Calculated properties

| crystal | symmetry | case | theory | remark | result |
|---|---|---|---|---|---|
| Ru(0001) with one hcp-bound O atom per four top-layer Ru atoms (2×2 periodicity) | - | C atom (bonded to H, 2 C and Ru; one of 5 alike) of intact adsorbed (benzene)(1,3-cyclohexadiene)ruthenium, surface coverage 0.99 nm⁻² | PBEsol ΔSCF on r²SCAN+rVV10 geometries | not checked against measurements; partly dissociated, with a bond stretched by over 18%; at best metastable, as a reacted form is lower | core-level C 1s binding-energy shift (relative to C bonded to H, 2 C and Ru in gaseous Ru(C6H6)(chd), a weighted mean over 10 such atoms, after adding the adsorbate-free surface's work function) -0.09 eV |
| SiO2/4H-SiC structure with polar interfaces | - | C atom (bonded to 4 Si at 1.90 to 2.03 Å; 1.2 Å from the defect's centre; 0.5 Å into the 4H-SiC from the interface at the C face (000-1) of 4H-SiC) at an O vacancy (charge 0; 0.7 Å into the amorphous SiO2 from the interface at the C face (000-1) of 4H-SiC) in a stack | r²SCAN ΔSCF on HSE06 geometries | atoms' shifts narrowly missed their lab check; one small model of the interface | C 1s binding energy shift with respect to the same atom without the defect -1.13 eV |
| dried amorphous SiO2, with strained, exposed Si and 1.4 free OH per nm² | - | C atom (bonded to H and 2 C, and to Si of the surface) of intact adsorbed MgCp2, coverage 0.69 per nm² | r²SCAN ΔSCF on r²SCAN+rVV10 geometries | not checked against measurements; one small patch, and a learned potential made the glass; the surface is metastable, as it has a lower form; partly dissociated, with a bond stretched by over 18%; at best metastable, as a reacted form is lower | C 1s binding energy minus that of C bonded to H, 2 C and Mg in gaseous MgCp2 0.73 eV; initial-state C 1s CLS vs. C bonded to H, 2 C and Mg in gas-phase MgCp2 1.42 eV; carbon 1s shift, final-state (screening) part, relative to C bonded to H, 2 C and Mg in gaseous magnesocene -0.69 eV |
| 4H-SiC | P63mc | B–Ge complex (BSi–GeSi), 4H polytype, charge -1, on the Si site with 4 C at 1.89 to 1.90 Å, atom: C with 1 B at 1.74 Å, 2 Si at 1.88 Å and 1 Ge at 1.96 Å, 1.7 Å from the defect | PBEsol ΔSCF on r²SCAN geometries | such values missed their lab check | C 1s XPS chemical shift vs. the equivalent site in the defect-free crystal -0.50 eV; C 1s binding energy minus its site-averaged value in the defect-free lattice -0.47 eV |
| bare W(110) | - | C atom (bonded to 3 H and N; one of 4 alike) of intact adsorbed Hf(NEtMe)4, coverage 0.67 per nm² | r²SCAN ΔSCF on r²SCAN+rVV10 geometries | not checked against measurements | core-level C 1s binding-energy shift (relative to C bonded to 3 H and N in gaseous Hf(NEtMe)4, a mean over 4 such atoms, after adding the adsorbate-free surface's work function) -0.41 eV; initial-state part of the C 1s shift (relative to C bonded to 3 H and N in gaseous Hf(NEtMe)4, a mean over 4 such atoms, after adding the adsorbate-free surface's work function) 1.89 eV; final-state (screening) part of the C 1s shift (relative to C bonded to 3 H and N in gaseous Hf(NEtMe)4, a mean over 4 such atoms, after adding the adsorbate-free surface's work function) -2.30 eV |
| pristine monoclinic ZrO2(-111) | - | C atom (bonded to 3 H and In; C-In 2.16 Å) of intact adsorbed InMe3, surface coverage 0.75 nm⁻² | HSE06 ΔSCF on r²SCAN+rVV10 geometries | not checked against measurements | C 1s binding energy shift with respect to C bound to 3 H and one In in gaseous trimethylindium -1.03 eV |
| bare TiN(100) surface | - | C atom (bonded to 3 F and C; one of 2 alike) of intact adsorbed hexafluoroacetylacetone (enol), surface coverage 0.86 nm⁻² | r²SCAN ΔSCF on r²SCAN+rVV10 geometries | not checked against measurements; at best metastable, as a reacted form is lower | core-level C 1s binding-energy shift (relative to C bonded to 3 F and C in gaseous Hhfac, a mean over 2 such atoms, after adding the adsorbate-free surface's work function) -4.01 eV; initial-state part of the C 1s shift (relative to C bonded to 3 F and C in gaseous Hhfac, a mean over 2 such atoms, after adding the adsorbate-free surface's work function) -1.93 eV; final-state (screening) part of the C 1s shift (relative to C bonded to 3 F and C in gaseous Hhfac, a mean over 2 such atoms, after adding the adsorbate-free surface's work function) -2.08 eV |
| amorphous HfO2 with 6.7 OH per nm² | - | C atom (bonded to 3 H and N; one of 6 alike) of intact adsorbed ZrCp(NMe2)3, coverage 0.84 per nm² | r²SCAN ΔSCF on r²SCAN+rVV10 geometries | not checked against measurements; one small patch, and a learned potential made the glass; a bond of the surface opens | carbon 1s binding energy minus that of carbon bonded to 3 hydrogen atoms and one nitrogen atom in gaseous ZrCp(NMe2)3 -0.77 eV; initial-state part of the C 1s shift (relative to C bonded to 3 H and N in gaseous ZrCp(NMe2)3) 0.00 eV |
| bare AlN(10-10) surface | - | C atom (in C2H5; bonded to 3 H and C) of reacted AlEt3 (split into C4H10Al (on Al and N) and C2H5 (on Al)), surface coverage 1.08 nm⁻² | r²SCAN ΔSCF on r²SCAN+rVV10 geometries | not checked against measurements; other products may be lower | C 1s core-level shift with respect to C bound to 3 H and one C in gas-phase triethylaluminum -0.69 eV; initial-state part of the C 1s binding-energy shift relative to C bonded to 3 H and C in gas-phase AlEt3 0.92 eV; carbon 1s shift, final-state (screening) part, relative to C bonded to 3 H and C in gaseous triethylaluminum -1.61 eV |
| clean Si0.5Ge0.5(100)-p(2×2) with buckled dimers | - | C atom (bonded to 3 H and N; one of 2 alike) of intact adsorbed SiMe3(NMe2), surface coverage 0.82 nm⁻² | HSE06 ΔSCF on r²SCAN+rVV10 geometries | not checked against measurements; one random arrangement of the alloy | C 1s binding energy shift vs. C bound to 3 H and N in gas-phase DMATMS -0.14 eV |
| hydroxylated bixbyite In2O3(111) surface with 3.4 bridging OH groups per nm² | - | C atom (in CH4InO; bonded to 3 H and In) of the adsorbed product of the step O-InMe2* + H2O → O-InMe(OH)* + CH4 (earlier: InMe3 binds at O-H and loses Me as CH4), surface coverage 0.56 nm⁻² | r²SCAN ΔSCF on r²SCAN+rVV10 geometries | not checked against measurements; the product may have lower forms | C 1s binding energy shift with respect to C bound to 3 H and one In in gaseous trimethylindium -0.63 eV; initial-state C 1s chemical shift relative to C bonded to 3 H and In in gaseous trimethylindium (InMe3) 0.29 eV; ΔBE_FS(C 1s) vs. C bonded to 3 H and In in gas-phase In(CH3)3 -0.92 eV |
| bare NiSi (010) substrate (Pnma axes, b < a, c) | - | C atom (bonded to 3 H and C; one of 4 alike) of intact adsorbed SiH3(NiPr2), surface coverage 0.89 nm⁻² | PBEsol ΔSCF on r²SCAN+rVV10 geometries | not checked against measurements; the thin slab distorts; the surface is metastable, as it has a lower form | work-function-corrected C 1s BE shift (adsorbate-free surface Φ added) relative to C bonded to 3 H and C in gas-phase SiH3(NiPr2) -0.96 eV |
| clean Cu(111) | - | C atom (bonded to 2 H and 2 C; one of 2 alike) of intact adsorbed BuOH, surface coverage 1.14 nm⁻² | r²SCAN ΔSCF on r²SCAN+rVV10 geometries | not checked against measurements; the hole is probably overscreened in this small cell | core-level C 1s binding-energy shift (relative to C bonded to 2 H and 2 C in gaseous BuOH, a mean over 2 such atoms, after adding the adsorbate-free surface's work function) -0.77 eV; final-state (screening) part of the C 1s shift (relative to C bonded to 2 H and 2 C in gaseous BuOH, a mean over 2 such atoms, after adding the adsorbate-free surface's work function) -1.87 eV |
| GaN (10-10) face with all top gallium sites singly occupied by NH2 and all top nitrogen sites singly occupied by hydrogen | - | C atom (in C6H6N; bonded to H and 2 C; one of 5 alike) of the adsorbed product of the step NH2* + aniline → NHPh* + NH3, surface coverage 1.01 nm⁻² | r²SCAN ΔSCF on r²SCAN+rVV10 geometries | not checked against measurements; the product may have lower forms | core-level C 1s binding-energy shift (relative to C bonded to H and 2 C in gaseous aniline, C-C 1.39 to 1.40 Å) -1.67 eV; initial-state part of the C 1s shift (relative to C bonded to H and 2 C in gaseous aniline, C-C 1.39 to 1.40 Å) -0.42 eV; final-state (screening) part of the C 1s shift (relative to C bonded to H and 2 C in gaseous aniline, C-C 1.39 to 1.40 Å) -1.25 eV |
| clean α-Al2O3(0001) surface | - | C atom (bonded to H, 2 C and Ru; one of 8 alike) of intact adsorbed Ru(EtCp)2, surface coverage 0.73 nm⁻² | HSE06 ΔSCF on r²SCAN+rVV10 geometries | not checked against measurements | core-level C 1s binding-energy shift (relative to C bonded to H, 2 C and Ru in gaseous Ru(EtCp)2, a mean over 8 such atoms) 0.33 eV |
| bare Ag(111) | - | C atom (in C2H5Zn; bonded to 2 H, C and Zn) of the adsorbed product of the step ZnEt2 → ZnEt* + Et*, coverage 0.87 per nm² | PBEsol ΔSCF on r²SCAN+rVV10 geometries | not checked against measurements; the product may have lower forms | core-level C 1s binding-energy shift (relative to C bonded to 2 H, C and Zn in gaseous ZnEt2, after adding the adsorbate-free surface's work function) -1.64 eV |
| bare (010) face of beta-Ga2O3 | - | C atom (bonded to H and 2 O, and to O of the surface) of intact adsorbed HCOOH, surface coverage 0.73 nm⁻² | HSE06 ΔSCF on r²SCAN+rVV10 geometries | not checked against measurements; the surface is metastable, as it has a lower form; at best metastable, as a reacted form is lower; a bond of the surface opens | C 1s BE relative to that of C coordinated to H and 2 O in HCOOH vapor -1.01 eV |
| bare Co(0001) | - | C atom (bonded to H, 2 C and Mo, and to Co of the surface) of intact adsorbed Mo(C6H6)2, coverage 1.19 per nm² | RPBE ΔSCF on r²SCAN+rVV10 geometries | not checked against measurements; partly dissociated, with a bond stretched by over 18% | core-level C 1s binding-energy shift (relative to C bonded to H, 2 C and Mo in gaseous Mo(C6H6)2, after adding the adsorbate-free surface's work function) -0.91 eV |
| clean anatase TiO2(101) | - | C atom (bonded to 3 H and C; one of 3 alike) of intact adsorbed GaEt3, surface coverage 0.86 nm⁻² | HSE06 ΔSCF on r²SCAN+rVV10 geometries | not checked against measurements | C 1s XPS chemical shift vs. C bonded to 3 H and one C in gaseous TEGa -0.77 eV |
| Mo(110) surface with a 1/2 ML (2×1) oxygen overlayer in threefold sites | - | C atom (in C12H10Co2O6; bonded to H, C and 2 Co) of reacted dicobalt hexacarbonyl tert-butylacetylene (rearranged), surface coverage 0.55 nm⁻² | RPBE ΔSCF on r²SCAN+rVV10 geometries | not checked against measurements; other products may be lower | core-level C 1s binding-energy shift (relative to C bonded to H, C and 2 Co in gaseous CCTBA, after adding the adsorbate-free surface's work function) -1.10 eV |
| clean Pt(111) | - | C atom (in C2H5; bonded to 2 H and C, and to Pt of the surface; one of 2 alike) of the adsorbed product of the step ZnEt* → Zn* + Et* (earlier: ZnEt2 dissociates at its bond to Et), surface coverage 0.94 nm⁻² | r²SCAN ΔSCF on r²SCAN+rVV10 geometries | not checked against measurements; the program warned about the relaxation's electronic state; the product may have lower forms | C 1s CLS (reference: C bonded to 3 H and C in gas-phase Et2Zn, work function φ of the adsorbate-free surface added) -1.36 eV; initial-state part of the C 1s shift (relative to C bonded to 3 H and C in gaseous ZnEt2, after adding the adsorbate-free surface's work function) 2.02 eV; final-state (screening) part of the C 1s shift (relative to C bonded to 3 H and C in gaseous ZnEt2, after adding the adsorbate-free surface's work function) -3.38 eV |
| β-Si3N4(0001) surface with 6.0 NH2 and 6.0 NH groups per nm² | - | C atom (in a molecule with no bond to the surface; bonded to 3 H and C; one of 2 alike) of intact adsorbed Hf(MeCp)2Me(OMe), surface coverage 0.67 nm⁻² | PBEsol ΔSCF on r²SCAN+rVV10 geometries | not checked against measurements | core-level C 1s binding-energy shift (relative to C bonded to 3 H and C in gaseous Hf(MeCp)2Me(OMe)) -1.37 eV |
| clean Ir(111) | - | C atom (bonded to N and 3 C) of intact adsorbed tBuNH2, surface coverage 0.98 nm⁻² | RPBE ΔSCF on r²SCAN+rVV10 geometries | not checked against measurements | core-level C 1s binding-energy shift (relative to C bonded to N and 3 C in gaseous tBuNH2, after adding the adsorbate-free surface's work function) 0.05 eV |
| gaseous tert-butanol (tBuOH) | - | C atom (bonded to 3 H and C; one of 3 alike), gas phase, single molecule | all-electron r²SCAN ΔSCF on r²SCAN+rVV10 geometries | - | C 1s XPS peak shift in binding energy, referenced to C with 4 bonded H neighbours in CH4 vapour -0.33 eV |
| zinc-blende ZnS(110) with a monolayer of H2S (one per top-layer Zn) that is one-third dissociated to SH and H | - | C atom (in C6H7N; bonded to H and 2 C; one of 5 alike) of reacted aniline (bonded to the surface, from which H2S came loose), surface coverage 0.82 nm⁻² | HSE06 ΔSCF on r²SCAN+rVV10 geometries | not checked against measurements; the surface is metastable, as it has a lower form; other products may be lower | core-level C 1s binding-energy shift relative to C bonded to H and 2 C in gaseous aniline, a mean over 5 such atoms -0.50 eV |
| bare Al(111) | - | C atom (bonded to 3 H and N; C-N 1.47 Å; one of 4 alike) of intact adsorbed Sn(NMe2)4, coverage 0.91 per nm² | r²SCAN ΔSCF on r²SCAN+rVV10 geometries | not checked against measurements; partly dissociated, with a bond stretched by over 18%; at best metastable, as a reacted form is lower | vacuum-referenced C 1s binding-energy shift (using the adsorbate-free surface work function) relative to C bonded to 3 H and N in gaseous Sn(NMe2)4 -1.52 eV; C 1s core-level shift excluding final-state screening (vs. C coordinated to 3 H and one N in Sn(NMe2)4 gas, adsorbate-free substrate work function added) 0.51 eV; final-state (screening) part of the C 1s shift (relative to C bonded to 3 H and N in gaseous Sn(NMe2)4, after adding the adsorbate-free surface's work function) -2.03 eV |
| amorphous Ta2O5 with 4.7 OH groups/nm² | - | C atom (bonded to 3 H and C) of intact adsorbed EtOH, surface coverage 0.79 nm⁻² | r²SCAN ΔSCF on r²SCAN+rVV10 geometries | not checked against measurements; one small patch, and a learned potential made the glass; the surface is metastable, as it has a lower form | C 1s binding energy shift referenced to gas-phase ethanol (C bonded to 3 H and C) -0.80 eV; initial-state part of the C 1s shift (relative to C bonded to 3 H and C in gaseous EtOH) 0.29 eV; final-state (screening) part of the C 1s shift (relative to C bonded to 3 H and C in gaseous EtOH) -1.09 eV |
| amorphous InGaZnO4 with 6.9 OH groups/nm² | - | C atom (in C6H18N3Ti; bonded to 3 H and N; one of 6 alike) of the adsorbed product of the step O-H* + Ti(NMe2)4 → O-Ti(NMe2)3* + HNMe2, surface coverage 0.86 nm⁻² | PBEsol ΔSCF on r²SCAN+rVV10 geometries | not checked against measurements; one small patch, and a learned potential made the glass; the surface is metastable, as it has a lower form; the product may have lower forms | C 1s binding energy shift with respect to C bonded to 3 H and N in gaseous tetrakis(dimethylamido)titanium, average of 8 such atoms -0.64 eV |
| bare MgO(100) surface | - | C atom (bonded to 3 H and N; one of 2 alike) of intact adsorbed SiH3(NMe2), surface coverage 0.71 nm⁻² | HSE06 ΔSCF on r²SCAN+rVV10 geometries | not checked against measurements | core-level C 1s binding-energy shift (relative to C bonded to 3 H and N in gaseous SiH3(NMe2)) -1.54 eV |
| bare TiSi2 (001) substrate (C54 phase) | - | C atom (in C3H8N; bonded to 3 H and N) of reacted Ti(NEtMe)4 (split into C9H24N3Ti (on Si and Ti) and C3H8N (on Ti)), surface coverage 0.64 nm⁻² | RPBE ΔSCF on r²SCAN+rVV10 geometries | not checked against measurements; the thin slab distorts; the surface is metastable, as it has a lower form; other products may be lower | core-level C 1s binding-energy shift (relative to C bonded to 3 H and N in gaseous Ti(NEtMe)4, a mean over 4 such atoms, after adding the adsorbate-free surface's work function) -1.75 eV |
| pristine p(2×2)-reconstructed Ge(100) with buckled dimers | - | C atom (in CH3; bonded to 3 H, and to Ge of the surface; one of 2 alike) of the adsorbed product of the step AlMe2* → AlMe* + Me* (earlier: AlMe3 monomer dissociates at its bond to Me), surface coverage 0.78 nm⁻² | r²SCAN ΔSCF on r²SCAN+rVV10 geometries | not checked against measurements; the product may have lower forms | C 1s core-level shift (CLS) referenced to C coordinated by 3 H and Al in the free AlMe3 molecule -0.85 eV; initial-state term of the carbon 1s core-level shift (CLS), taking carbon bonded to 3 H and Al in an isolated Al(CH₃)₃ molecule as zero 1.45 eV; final-state effect on the carbon 1s binding-energy shift relative to carbon bonded to 3 H and Al in gas-phase TMA -2.30 eV |
| pristine p(2×2)-reconstructed Si(100) with buckled dimers | - | C atom (bonded to 3 F and C; one of 2 alike) of intact adsorbed hexafluoroacetylacetone (enol), surface coverage 0.85 nm⁻² | r²SCAN ΔSCF on r²SCAN+rVV10 geometries | not checked against measurements; less sure, as electrons probably drifted into a level that the hole pulls down | core-level C 1s binding-energy shift relative to C bonded to 3 F and C in gaseous Hhfac, a mean over 2 such atoms -1.73 eV; final-state (screening) part of the C 1s shift (relative to C bonded to 3 F and C in gaseous Hhfac, a mean over 2 such atoms) -1.39 eV |